SCAN+rVV10 gives a hafnium-for-tin substitution in L12 Ni3Sn (1 in every 8 substituted) (remark: doubtful: it includes the strain energy of another functional's geometry) an energy of substitution of -1.48 eV.

r2SCAN meta-GGA gives a (101)-oriented film of Au4LaY (~10 Å thick, outermost Au replaced by Cu) a N(E) within ~0.2 eV of EF of 0.625 states/eV per atom.

DFT (PBEsol) predicts that a neutral bismuth vacancy in a sheet of Bi2S2Se (35-atom cell, μi = μi(pure element)) has an energy of formation of 4.05 eV.

Measurements on GaAs (F-43m) find a surface energy of 0.76 J/m² ((110) face, fracture surface energy). CHGNet 0.3.0 (machine-learned potential) gives gallium arsenide (100) (space group #136) (10.4 Å thick layer) an E_surf of 0.14 J m⁻².

HSE06 hybrid DFT predicts that Al6CuRh5 (001) (space group #71) (19.1 Å thick layer) has a N(E) within ~0.2 eV of EF of 0.232 states/eV per atom.

LDA+SOC gives a platinum-for-titanium substitution in AlCTi2 MAX phase (space group #194) (25% Pt doping) a N(E) within ~0.4 eV of EF of 0.524 states/eV per atom.

r2SCAN meta-GGA predicts that MgSnZr2 (100) (space group #139) (4.3 Å thick layer) has a work function Φ of 3.76 eV.

PBEsol+D3(BJ) predicts that Ba4SeSTe2 (space group Pmm2) (remark: doubtful: it includes the strain energy of another functional's geometry) has an excess enthalpy over a mechanical mixture of Pmmn Ba2SeTe and Pmmn Ba2STe of 2.690 meV per atom.

r2SCAN meta-GGA gives CeSe3Yb (110) (space group #63) (15.2 Å thick layer) (remark: doubtful: it includes the strain energy of another functional's geometry) an E_surf of 0.82 J m⁻².

r2SCAN meta-GGA gives Cu2Ti (100) (space group #63) (15.7 Å thick layer) an E_surf of 2.35 J m⁻².

r2SCAN meta-GGA predicts that orthorhombic silver indium selenide (010) (17.1 Å thick layer) has an IP of 5.74 eV.

DFT-LDA gives Cs2SnTe4Zn (100) (space group #121) (9.0 Å thick layer) an EA of 4.03 eV.

DFT (PBEsol) gives a germanium-for-gallium substitution in AgGaSTe (space group #9) (1 in every 8 substituted) an energy of substitution of 1.46 eV.

r2SCAN meta-GGA predicts that a sheet of WO2F2 (remark: doubtful) has an EA of 9.36 eV.

optB88-vdW gives LaLi2NaP2 (11-20) (space group #164) (6.4 Å thick layer) an EA of 2.89 eV.

r2SCAN+rVV10 predicts that a phosphorus-for-silicon substitution (site 1 of 3) in silica (space group #12) (1 in every 12 substituted) has a net magnetic moment of the simulation cell (spin only) of 1 μB and a largest atomic spin magnetic moment of 0.125 μB.